Simulation summary

Within r2SCAN+U, clinopyroxene SrMnGe2O6 (at a temperature of 600 K) is found to have a frequency at 50% cumulative lattice thermal conductivity of 56 cm^-1 and a frequency at 90% cumulative lattice thermal conductivity of 218 cm^-1.
Within r²SCAN, KNaTeO3·3H2O [P31c, trigonal] is found to have a frequency of the strongest IR mode of 3375 cm^-1, an intensity of the strongest IR band of 3031 km/mol, a ΣI_IR of 14271 km/mol and a highest infrared-active longitudinal optical mode frequency of 3428 cm^-1.
Within HSE06, the Zr 3d5/2 core level of Ba4ZrTi3O12 [I4mm] is found to have a binding energy relative to the valence band maximum of 177.88 eV.
Within r²SCAN, PbZrO4 [I4_1/a, tetragonal] is found to have a frequency of the strongest IR mode of 394 cm^-1, an intensity of the strongest IR band of 1701 km/mol, a ΣI_IR of 6310 km/mol and a highest infrared-active longitudinal optical mode frequency of 657 cm^-1.